Within rev-vdW-DF2, CH2 on Ir(111) with 13.6 preadsorbed F atoms per nm² (slab area 1.03 × 10⁻¹⁴ cm² per cell) is found to have a net QTAIM charge on the adsorbate of 0.32 e, an adsorbate-induced work function change of -0.50 eV and a highest adsorbate normal-mode frequency (harmonic approximation) of 3073 cm-1.
BH2 adsorbed on the Mo(110) surface precovered with 2.9 × 10^14 (CH3)3CN/cm² (slab area 1.75 × 10⁻¹⁴ cm² per cell) was studied in rev-vdW-DF2, where its net QTAIM charge on the adsorbate equals -0.74 e, its adsorbate-induced work function change equals 0.02 eV and its highest adsorbate normal-mode frequency (harmonic approximation) equals 2330 cm-1.
RuCp2 adsorbed on Ru(0001) precovered with 1.3 (Cp) per nm² (1.59 nm² cell) was studied in rev-vdW-DF2, where its net QTAIM charge on the adsorbate equals -0.05 e, its adsorbate-induced work function change equals -0.23 eV and its highest adsorbate normal-mode frequency (harmonic approximation) equals 3146 cm-1.
Mo(NH3) on Mo/N-terminated β-Mo2N(001) was studied in rev-vdW-DF2, where its net QTAIM charge on the adsorbate equals 0.20 e, its ΔΦ upon adsorption (1 adsorbate per 1.08 nm²) equals -1.25 eV and its highest adsorbate normal-mode frequency (harmonic approximation) equals 3433 cm-1.
Within r2SCAN+rVV10, Cl2/Ge(100)-(2×1)-Cl (one Cl bonded to each dimer atom) (not dissociated, surface concentration 0.78E14 cm-2) (remark: at best metastable, as a reacted form is lower in r2SCAN+rVV10) is found to have a net atoms-in-molecules (Bader) charge on the adsorbate of -0.03 e and an adsorption-induced vacuum level shift of 0.07 eV.
Within rev-vdW-DF2, a TiCl2 surface species on C54-TiSi2(131) with Si and Ti in the outermost layer (axis lengths a < b < c) is found to have a net QTAIM charge on the adsorbate of 0.00 e, a ΔΦ upon adsorption (1 adsorbate per 1.11 nm²) of 0.12 eV and a highest adsorbate normal-mode frequency (harmonic approximation) of 348 cm-1.
Within rev-vdW-DF2, Ni(CH3CH(CH3)NC(CH2)NCH(CH3)CH3) adspecies on the (111) surface of Ni/Si-terminated NiSi is found to have a net QTAIM charge on the adsorbate of -1.45 e, a ΔΦ upon adsorption (1 adsorbate per 1.54 nm²) of -0.75 eV and a highest adsorbate normal-mode frequency (harmonic approximation) of 3064 cm-1.
CCHC(O)CHCC/Rh(211) was studied in rev-vdW-DF2, where its net QTAIM charge on the adsorbate equals -0.95 e, its ΔΦ upon adsorption (1 adsorbate per 1.07 nm²) equals 0.55 eV and its highest adsorbate normal-mode frequency (harmonic approximation) equals 3043 cm-1.
SiMe4 adsorbed on amorphous Al2O3 with 7.2 OH per nm² (not dissociated, surface concentration 0.90E14 cm-2) was studied in r2SCAN+rVV10 (remark: one small patch, and a learned potential made the glass; the surface is metastable, as it has a lower form), where its net atoms-in-molecules (Bader) charge on the adsorbate equals 0.02 e and its adsorption-induced vacuum level shift equals -0.01 eV.
BCl3 adsorbed on the amorphous InGaZnO4 surface carrying 6.9 OH per square nanometre (not dissociated, surface concentration 0.86E14 cm-2) was studied in r2SCAN+rVV10 (remark: one small patch, and a learned potential made the glass; the surface is metastable, as it has a lower form; a bond of the surface opens), where its net atoms-in-molecules (Bader) charge on the adsorbate equals 0.04 e and its adsorption-induced vacuum level shift equals 0.42 eV.
AlMe2(OiPr) adsorbed on β-Si3N4(0001) with 6.0 F and 6.0 NH per nm² (not dissociated, surface concentration 0.67E14 cm-2) was studied in r2SCAN+rVV10 (remark: at best metastable, as a reacted form is lower in r2SCAN+rVV10), where its net atoms-in-molecules (Bader) charge on the adsorbate equals 0.06 e and its adsorption-induced vacuum level shift equals 0.12 eV.
CF4 adsorbed on the clean NiAl(110) surface (not dissociated, surface concentration 1.08E14 cm-2) was studied in r2SCAN+rVV10, where its net atoms-in-molecules (Bader) charge on the adsorbate equals -0.04 e and its work function shift upon adsorption equals -0.07 eV.
Within r2SCAN+rVV10, CH3F/Si(100)-(2×1)-H (one H bonded to each dimer atom) (not dissociated, surface concentration 0.85E14 cm-2) is found to have a net atoms-in-molecules (Bader) charge on the adsorbate of -0.03 e and an adsorption-induced vacuum level shift of -0.44 eV.
CH3CH2CH2 adsorbed on Si-terminated MnP-type RhSi(011) (axes b < a < c) was studied in rev-vdW-DF2, where its net QTAIM charge on the adsorbate equals -0.61 e, its ΔΦ upon adsorption (1 adsorbate per 1.58 nm²) equals -0.18 eV and its highest adsorbate normal-mode frequency (harmonic approximation) equals 3007 cm-1.
Within r2SCAN+rVV10, HCOOH adsorbate on a hydroxylated TiO2(001) anatase surface with a terminal OH coverage of 4.7 per nm² (not dissociated, surface concentration 0.78E14 cm-2) (remark: the real surface's reconstruction is left out) is found to have a net atoms-in-molecules (Bader) charge on the adsorbate of 0.01 e and an adsorption-induced vacuum level shift of -0.18 eV.
Within r2SCAN+rVV10, RuCp2 adsorbed on α-cristobalite SiO2(101) with 2.4 OSiMe3 and 2.4 OH per nm² (not dissociated, surface concentration 0.61E14 cm-2) (remark: one of several forms of this termination) is found to have a net atoms-in-molecules (Bader) charge on the adsorbate of 0.01 e and an adsorption-induced vacuum level shift of -0.06 eV.